- MnIr3 [P-6m2, No. 187], (11-20)-oriented surface, 8.0 Å film: r2SCAN net spin moment 0.79 Bohr magnetons per atom
- FeCoSb4 [P2/m, No. 10], (1 1 0)-oriented surface, 8.4 Å film: HSEsol net spin moment 0.50 Bohr magnetons per atom
- cubic perovskite SrRuO3: HSE06 net spin moment 0.40 Bohr magnetons per atom; vs experimental value: SrRuO3 (orthorhombic): saturation moment per atom = 0.28 μB (low temperature)
- VSnS4 [C2/m, No. 12], atomically thin sheet, 1 layer: r2SCAN+D3(BJ) net spin moment 0.15 Bohr magnetons per atom
- Fe3SnGe, (10-11)-oriented film, about 8 Å thick (on the ordered crystal's own axes), with Os for the outermost Fe: mBEEF net spin moment 1.15 Bohr magnetons per atom
- SrMn2F6 [P-31m, No. 162], (10-11)-oriented surface, 14.0 Å film: PBEsol net spin moment 1.11 Bohr magnetons per atom
- K2IrBr6 [C2/m, No. 12]: r2SCAN+rVV10 net spin moment 0.11 Bohr magnetons per atom
- YFeCrSi2 [I-4m2, No. 119]: r2SCAN net spin moment 0.78 Bohr magnetons per atom
- Ni2Ge3O8 [C2/m, No. 12], (1 1 0)-oriented surface, 14.6 Å film: HSE06 net spin moment 0.31 Bohr magnetons per atom
- Co3PtPd2 [C2/m, No. 12], (1 0 0)-oriented surface, 16.4 Å film: HSE06 net spin moment 1.23 Bohr magnetons per atom
- NiAu2 [C2/m, No. 12], (0 0 1)-oriented surface, 13.4 Å film: LDA net spin moment 0.09 Bohr magnetons per atom
- CrAl2 [I4_1/amd, No. 141], (0 0 1)-oriented surface, 11.5 Å film: PBEsol net spin moment 0.81 Bohr magnetons per atom
- Rh3Ni [Fmmm, No. 69]: PBEsol (remark: doubtful: it relaxed to a cell whose proportions differ from the given one's by over 8%) net spin moment 0.21 Bohr magnetons per atom
- ErSeO3Cl [Pnma, No. 62], (0 1 0)-oriented surface, 3.5 Å film: HSEsol net spin moment 0.50 Bohr magnetons per atom
- Ta2MnFe7Cd2 [Pm, No. 6]: PBEsol net spin moment 0.95 Bohr magnetons per atom
- NdOBr [P4/nmm], (100) surface, 4.0 Å film: PBEsol net spin moment 1.00 Bohr magnetons per atom
- GdCuGe [P6_3/mmc, No. 194], (11-20)-oriented surface, 6.3 Å film: r2SCAN net spin moment 2.50 Bohr magnetons per atom
- Fe5S4 [I4/m, No. 87]: MS1 net spin moment 0.36 Bohr magnetons per atom
- Ca4FeMn2C5 [C2/m, No. 12]: PBEsol net spin moment 0.50 Bohr magnetons per atom
- MnRu3In4Sn4 [P4, No. 75]: r2SCAN net spin moment 0.24 Bohr magnetons per atom
- L21 Co2MnGa, (1 1 0)-oriented surface, 8.0 Å film: r2SCAN net spin moment 1.36 Bohr magnetons per atom
- Mn3CuIn4 [I4/mmm, No. 139]: PBEsol+SOC (remark: not the ground state) net spin moment 1.11 Bohr magnetons per atom
- Pd2NiAu [R-3m], (11-20) surface, 9.6 Å film: PBEsol net spin moment 0.33 Bohr magnetons per atom
- Ir2CoZn [P4mm, No. 99], (1 1 0)-oriented surface, 7.6 Å film: HSE06 net spin moment 0.68 Bohr magnetons per atom